Calculated properties

Formula	Case	Theory	Remark	log10 of the equilibrium fractional coverage by the intact molecule at 250 °C, ignoring reactions
amorphous HfO2 with 6.7 F per nm²	methoxo(methyl)bis(methylcyclopentadienyl)hafnium adsorbed, 1.19 nm² cell, gas at 10 Pa	transition-state theory on HSE06-D3(BJ)//r²SCAN+rVV10	not checked against measurements; one patch of a glass that a learned potential made; the slab has a lower form	0.0
bare TiN(100) surface	Mo(CO)6 adsorbed on a full inhibitor layer of butylphosphonic acid (bound by BuPO3H2 → PC4H10O3* + ½ H2; 5.6 per nm²), 1.78 nm² supercell, gas pressure 10 Pa	transition-state theory on r²SCAN+rVV10	not checked against measurements; with estimated vibrations	-10.3